{"compound": "zircon (ZrSiO4)", "system": "(1 1 0) facet, 9.3 Å slab", "method": "DFT (LDA)", "E_vac − E_CBM [eV]": 3.8}
{"compound": "TaSiC2", "space_group": "P3m1", "system": "neutral Ta-site vacancy (V_Ta) (site 2 of 3), supercell of 36 atoms", "method": "DFT (LDA)", "average outward breathing displacement of the defect's nearest neighbours [Å]": 0.020, "maximum host-atom displacement [Å]": 0.089}
{"compound": "ordered TiGe0.5Si1.5", "space_group": "C2", "method": "DFT-PBEsol", "lattice parameter along the a axis [Å]": 4.822, "b-axis lattice constant [Å]": 8.279, "lattice parameter c [Å]": 4.916, "theoretical density [g/cc]": 4.903, "mean nearest-neighbour distance [Å]": 2.548, "conventional unit cell angle β [°]": 119.3}
{"compound": "CdZn2S2Se", "space_group": "P3m1", "system": "neutral O at an interstitial site (O_i), supercell of 24 atoms", "method": "PBE0@PBE", "calculated largest energy gap near the Fermi level [eV]": 2.518, "calculated E_gap (HOMO-LUMO) [eV]": 2.518}
{"compound": "VReSi4 (1 0 0)", "space_group": "C2/m", "system": "15.3 Å slab", "method": "DFT (r2SCAN)", "remark": "doubtful: it includes the strain energy of another functional's geometry", "specific surface energy [J/m2]": 2.5}
{"compound": "4H-SiC", "space_group": "P63mc", "system": "(10-10) surface, 8.0 Å film, hydrogen-capped", "method": "DFT-PBEsol", "E_vac − E_CBM [eV]": 2.4}
{"compound": "PtNiCuAl3", "space_group": "R3m", "system": "substitutional Ge impurity at the Ni site (Ge_Ni), substitution level 1/4", "method": "DFT (r2SCAN)", "substitution energy [eV]": -0.8}
{"compound": "ReSTe", "space_group": "P63mc", "method": "PBE+rVV10L", "calculated band gap [eV]": 0.0}